{"compound": "CaPuO4", "space_group": "R-3m", "system": "neutral Ca_Pu defect, 24 atoms/cell", "method": "PBEsol+U", "remark": "doubtful", "density of states N(E) averaged over approximately E_F ± 0.4 eV [states/eV per atom]": 0.412, "spin polarization P close to the Fermi level [%]": 0.42}